DFT results

Within HSE, the (001) surface plane of β-SnTe (12.6 Å film) (remark: doubtful: the k-points may have missed a band edge, or a crossing of bands) is found to have an electron affinity of 3.38 eV. Experimentally, SnTe (cubic, Fm-3m) has an electron affinity of 4.5 eV (298 K).

An isolated sheet of 1T-SnSSe (4 layers) was studied in DFT-LDA (remark: doubtful), where its electron affinity equals 5.27 eV.

Within r²SCAN, a (100) film of HfO2 (about 8 Å thick, with Se for the outermost O) is found to have an electron affinity of 4.81 eV.

The (11-20) surface of GaAlNP (space group P3m1) (7.0 Å film) was studied in GGA-PBEsol, where its electron affinity equals 3.99 eV.